Simulation summary

r2SCAN-D4//ωB97X-D3(BJ) run on the gas-phase dissociation Mg(OH)(OMe) → Mg(OMe) + OH (remark: not checked against measurements) finished: energy required to break the bond at T = 0 K = 4.44 eV
r2SCAN + one-dimensional multiphonon theory with HSE06 coupling run on 4H-silicon carbide, interstitial gold atom, N↑ − N↓ equivalent to 1 μB at q = +2 and 0 μB at q = +1, higher-lying local minimum at q = +1 (remark: depends on where the coupling is taken; such values missed their lab check badly, and real capture can be far faster) finished: direct nonradiative multiphonon hole capture cross section at T = 300 K, initial charge state +1 = 1.6e-17 cm²
DFT-r2SCAN run on a Si dangling bond (backed by two Si and one O) with added H near the interface of HfO2/SiO2 on Si(001), 0.6 Å into the Si from interface 1, the upper (001) face of Si against SiO2 (remark: one site in one model; shallow levels aren't counted; a lower structure may be missing) finished: charge state of lowest formation energy over the whole Si band gap = 0.00 e
RPBE//rev-vdW-DF2 run on the reaction NH3* → NH2* + H* on Ru(0001) precovered with 5.9 NH per nm², 1.02 nm² cell finished: E_a from the adsorbed reactant = 1.23 eV, change in transition-state energy from the clean surface, with both energies relative to the gas = 0.24 eV
scalar-relativistic r2SCAN run on isolated neutral He–Tl diatomic system, lowest-energy electronic state found finished: energy of the next electron configuration found above the lowest at 0.5 Å separation = 0.17 eV, energy of the next electron configuration found above the lowest at 0.6 Å separation = 0.12 eV, energy of the next electron configuration found above the lowest at 0.7 Å separation = 0.07 eV, energy of the next electron configuration found above the lowest at 0.8 Å separation = 0.46 eV, energy of the next electron configuration found above the lowest at 2.2 Å separation = 0.95 eV, energy of the next electron configuration found above the lowest at 2.4 Å separation = 0.67 eV
r2SCAN+rVV10//rev-vdW-DF2 run on adsorbed CH2 on Si-terminated CoSi2(111) carrying 5.4 pre-adsorbed Cl per nm², in-plane cell area 1.12 nm² (remark: the same calculation in rev-vdW-DF2 missed its lab check on clean surfaces; the surface itself rearranges; the layer rearranges into a lower form than its reference) finished: E_f (vs. CH4(g), H2(g)) = 0.84 eV, change in adsorbate binding energy from the clean surface (positive = weakened, negative = strengthened) = 0.08 eV
harmonic transition-state theory on rev-vdW-DF2 run on surface reaction CH2CHC(ads) → CHCHC(ads) + H(ads) on C49-TiSi2(021) with Si termination (lattice parameters a < c < b) (remark: this method missed its lab check on barriers) finished: log10(k_f/s⁻¹) at 200 °C = 4.7, log10(k_f/s⁻¹) at 300 °C = 6.1, log10(k_f/s⁻¹) at 400 °C = 7.2, log10 of the reverse reaction rate per site in s⁻¹ at unit coverages and 300 °C = 3.3
DFT-PBEsol run on wurtzite GaN with In on 33.3% of the cation sites, stress-free, one quasi-random Ga32In16N48 cell, single domain (remark: not checked against measurements) finished: elastic tensor component C11 = 288 GPa, elastic tensor component C12 = 119 GPa, elastic tensor component C13 = 94 GPa, elastic tensor component C33 = 313 GPa, elastic tensor component C44 = 73 GPa
r2SCAN+rVV10 run on MoOCl4 adsorbed on Ir(111)-(2×2)-O with 0.25 ML O in fcc hollows, coverage 0.98 × 10¹⁴ cm⁻², molecular state (remark: at best metastable, as a reacted form is lower in r2SCAN+rVV10) finished: net Bader charge of the adsorbate = -0.39 e, Φ(with adsorbate) − Φ(without adsorbate) = 0.44 eV
scalar-relativistic r2SCAN run on isolated neutral Sr–Ba diatomic system, pair energy minus the sum of the isolated-atom energies, lowest state found (remark: not checked against measurements) finished: interaction energy at a separation of 0.35 Å = 8212.9 eV, interaction energy at a separation of 0.4 Å = 5620.8 eV, interaction energy at a separation of 0.45 Å = 4019.2 eV, interaction energy at a separation of 0.5 Å = 2983.1 eV, interaction energy at a separation of 0.6 Å = 1732.2 eV, interaction energy at a separation of 0.7 Å = 1021.6 eV
r2SCAN-D4/SMD//B3LYP-D4 run on Si-O bond-breaking reaction between H2O and SiF3-OH in liquid water, pure water, 3 explicit water molecules added, via the associative pathway (remark: this method missed its lab check) finished: G(reactant complex) − G(separated reactants) at 25 °C = 5.0 kJ/mol, Gibbs free energy of the first transition state (Si-O bond formation) relative to the separated reactants at 25 °C = 10.9 kJ/mol, Gibbs free energy of the first intermediate (adduct) relative to the separated reactants at 25 °C = 0.9 kJ/mol, free energy of intermediate 2 (an adduct) with respect to the isolated reactants at 25 °C = 0.2 kJ/mol, G_rel of the 3rd TS (H transfer, T = 25 °C, zero at separated reactants) = 0.2 kJ/mol, Int3 adduct free energy vs. free reactants (25 °C) = 3.1 kJ/mol
r2SCAN+rVV10 run on a-SiN:H with 20 at.% H (Si44N62H26 model), reaction Si-H + NH3 → Si-NH2 + H2 of one molecule with one Si-H bond, attack at Si with bonds of 1.48 Å to H and 1.72, 1.73 and 1.75 Å to N, leaving H attached to 1 Si, at one 1.48 Å bond selected for a low-energy TS (remark: the glass is a bond-switching model) finished: zero-point vibrational energy correction for the pre-reactive complex with respect to the separated molecule and glass = 0.14 eV, zero-point energy correction to the energy of reaction (from the gas-phase molecule and the empty glass, with the by-product released as free gas) = -0.18 eV
DD-PBE0 on HSE06 geometries run on HfSiO4 in I41/amd, P on Si's site, charge 0, spin 1/2, about C2 symmetry, nucleus: P with 4 O at 1.60 to 1.68 Å, part of the defect and with the most spin (remark: this charge is never the stable one; the isotropic part lacks core polarization) finished: ³¹P isotropic hyperfine interaction a_iso = 2970 MHz, axial hyperfine parameter b of phosphorus-31 (with A∥ = a + 2b) = 131 MHz
LAK + Boltzmann transport with a constant mean free path run on In6Au4K in P-6m2, hexagonal, r²SCAN geometry (remark: not checked against measurements) finished: orbital contribution to the transverse MR ratio (3-axis avg., B·λ = 100 T·nm) = 3.8 %, orbital contribution to the transverse MR ratio (3-axis avg., B·λ = 1000 T·nm) = 81 %, orbital contribution to the longitudinal magnetoresistance at Bλ = 100 T nm, averaged over x, y and z = 1.4 %, orbital contribution to the longitudinal magnetoresistance at Bλ = 1000 T nm, averaged over x, y and z = 23 %
unimolecular rate theory on r2SCAN-D4//PBE0-D3(BJ) run on gaseous P(CH3)3, 10 Pa in 100 Pa of N2 (remark: the same calculation in ωB97M-V missed its lab check on main-group rates) finished: log10 of an upper bound on the total one-step unimolecular decomposition rate in s⁻¹ at 100 °C = -20.3, log10 of an upper bound on the total one-step unimolecular decomposition rate in s⁻¹ at 200 °C = -12.0, log10 of an upper bound on the total one-step unimolecular decomposition rate in s⁻¹ at 300 °C = -6.6, log10 of an upper bound on the total one-step unimolecular decomposition rate in s⁻¹ at 400 °C = -2.9, temperature giving an upper bound of 0.01 s⁻¹ on the total first-order rate constant for one-step unimolecular decomposition = 430 °C
DFT-r2SCAN run on interstitial C at the coincidence interface of B20 CoSi(001) with Ti(0001), minimum-energy interstitial site, Γ = 1/(1.15 nm²), surface cells 6:15, twist θ = 0°, strain ε(Ti) = 3.4% and -0.5% (remark: not checked against measurements; an idealized interface, with no sites tried inside the Ti; the partner has distorted; the host has moments that may be an artifact; the interface was relaxed in a higher electronic state) finished: energy change on segregation from an interstitial site in bulk CoSi (negative if energetically favourable) = -5.52 eV
ωB97M-V/SMD//B3LYP-D4 run on second intermediate in the aqueous cleavage of the Si-N bond of Si(CH3)(OH)2-NHSiH3 (a cluster model of SiCN) by F⁻, 3 further explicit waters, etchant at 1 mol/L, associative path; at this point: adduct finished: WBI(Si–N_leaving) = 0.34, intrinsic atomic orbital partial charge on the central silicon atom = 1.80 e, leaving-nitrogen IAO charge = -0.96 e, Wiberg index of the Si–F bond just formed = 0.49
r2SCAN+rVV10//rev-vdW-DF2 run on elementary step Al(CH3CH(CH2)CH3)(CH3O)* → CH3CH(CH2)CH3* + Al(CH3O)* on Al3Ta(110) with Al termination (remark: this method puts whole depositions too far uphill) finished: reaction energy for separately adsorbed reactants and products = 1.06 eV
r2SCAN+rVV10//rev-vdW-DF2 run on Al-terminated RuAl(100) slab carrying adsorbed Al(CH3CH(CH2)CH3)F2 (remark: the same calculation in rev-vdW-DF2 missed its lab check on binding energies) finished: harmonic Gibbs free energy of adsorption at 10 Pa and 200 °C = -1.45 eV, harmonic Gibbs free energy of adsorption at 10 Pa and 300 °C = -1.16 eV, harmonic Gibbs free energy of adsorption at 10 Pa and 400 °C = -0.88 eV
B2GP-PLYP-D3(BJ)//ωB97X-D3(BJ) run on gaseous CoOI, name: iodooxocobalt (remark: not checked against measurements; probably a little low, as the bonds to iodine come out too short) finished: vertical EA = 2.53 eV, negative-ion vertical detachment energy = 2.62 eV
rev-vdW-DF2 run on the reaction Sc(Me-amd)* → Sc(CH3NC(CH3)NCH2)* + H* on Sc/Si-terminated ScSi(010) (axes c < a < b), Me-amd: N,N'-dimethylacetamidinate (remark: this method missed its lab check; the program warned about an electronic state; the barrier may be too low, as DFT didn't follow the whole path) finished: E_a from the adsorbed reactant = 1.01 eV
LAK on r2SCAN geometries run on amorphous mixed oxide of indium, gallium and zinc in the atomic proportions 2:1:1, O atom (bonded to 4 In; 3.84 Å from the defect) at interstitial H (charge -1; as H on metal; nearest metals In at 1.8 Å, Ga at 2.4 Å, In at 2.6 Å, In at 3.2 Å and Zn at 3.4 Å) (remark: such values missed their lab check; a learned potential made the glass; usually not the lowest form at this charge; includes a lasting rearrangement of the glass; the sign means little, as η is near 1) finished: C_Q(¹⁷O) = -2.61 MHz
rev-vdW-DF2 run on bare α-Al2O3(0001), ordered monolayer of the thiol C8H18S (R-SH → RS* + H*, R = octyl, H* on a surface anion), 5.11 molecules per nm², 1 per cell (remark: not checked against measurements) finished: reaction energy per molecule relative to the uncoated surface and gas-phase molecules (negative = favorable) = -2.01 eV, areal reaction energy ΔE/A (uncoated surface and gas as reference, ΔE < 0 favorable) = -10.3 eV/nm²
r2SCAN+rVV10//rev-vdW-DF2 run on adlayer of cod on Al-terminated θ-CuAl2(001), 1.46 nm² cell, cod: 1,5-cyclooctadiene (remark: not checked against measurements; a forced packing, past saturation) finished: average binding energy per adsorbate at 3.4 per nm², with negative meaning bound = -1.12 eV, average binding energy per adsorbate at 5.5 per nm², with negative meaning bound = 1.81 eV